{"compound": "Te0.167Si2.833N4", "space_group": "P63/m, No. 176", "system": "random-alloy phase", "method": "r²SCAN", "mixing energy [meV per atom]": 74.4, "mixing enthalpy interaction parameter [eV per shared site]": 3.310, "density ρ [g/cc]": 3.48, "(V − V_Vegard)/V_Vegard [%]": -0.3}
{"compound": "HP2-SiS2", "space_group": "P21/c", "system": "N on S's site, site 4e at 0.41 0.14 0.58", "method": "r2SCAN with HSE06 band edges", "transition level ε(0/+) measured from the VBM [eV]": 0.87, "transition level ε(0/+) measured down from the CBM [eV]": 2.99, "transition level ε(-/0) measured from the VBM [eV]": 1.29, "transition level ε(-/0) measured down from the CBM [eV]": 2.57}
{"compound": "BeCdSi2P4(100)", "space_group": "I-4, No. 82", "system": "terminated by 2 P, with BeCdSi2 beneath", "method": "r²SCAN", "calculated surface gap [eV]": 1.31}
{"compound": "TaNb2Mn3(103)", "space_group": "P4/mmm, No. 123", "system": "TaNb2Mn3-terminated, with TaNb2Mn3 beneath", "method": "r²SCAN", "specific surface energy [J m⁻²]": 3.07}
{"compound": "YIn4Br7", "space_group": "C2/m, No. 12", "method": "r2SCAN+rVV10", "energy above the convex hull [meV per atom]": 52, "E_coh per atom [eV atom⁻¹]": 3.27, "density ρ [g/cc]": 4.59}
{"compound": "SrAg2SnSe2S2(10-1)", "space_group": "C2, No. 5", "system": "SeS-terminated, with Ag beneath", "method": "r2SCAN+rVV10", "specific surface energy [J m⁻²]": 0.37}
{"compound": "Na14Cd2O9", "space_group": "P-3", "system": "Cd on Na's site, site 6g at 0.04 0.36 0.09, in the growth that favours it most", "method": "r2SCAN with HSE06 band edges", "formation energy in the +1 charge state with the Fermi level at the valence band maximum [eV]": -1.63, "formation energy in the 0 charge state with the Fermi level at the valence band maximum [eV]": 1.16, "formation energy in the -1 charge state with the Fermi level at the valence band maximum [eV]": 4.40}
{"compound": "Mg2HgCdS4", "space_group": "I-42m, No. 121", "system": "Sm substituting for Hg (Sm_Hg), in the growth that favours it most", "method": "r2SCAN with HSE06 band edges", "defect formation enthalpy with the Fermi energy at midgap [eV]": 0.90}